DFT results

a free-standing (001) film of 6 cation layers cut from polar orthorhombic (Pca21) HfO2, polar axis c, 1×2 cell, with 2 × (OH⁻ added on the positive face and H⁺ added on the negative face), doped with 1 Mg for Hf and 1 O vacancy per 52 Å² cell, dopants in the outermost cation layer at the polarization's positive face
functional: LDA on r2SCAN+rVV10 geometries
remark: the same calculation in r2SCAN+rVV10 missed its lab check; the doped film is only metastable with the dopants in the middle
segregation energy from the film's middle (negative if favorable): -0.415 eV per Mg

freestanding corundum-type Al₂O₃ (α phase, R3̄c) nanosheet with (101̄0) faces and a thickness of 8 cation layers, indexed on a 4.8 × 4.8 × 13.0 Å cell, 2×1 cell, bare, doped with 2 Mg for Al and 1 O vacancy per 123 Å² cell, dopants in the second cation layer
functional: LDA on r2SCAN+rVV10 geometries
remark: the same calculation in r2SCAN+rVV10 missed its lab check; includes a move of the O vacancy to the surface
segregation energy from the film's middle (negative if favorable): -0.498 eV per Mg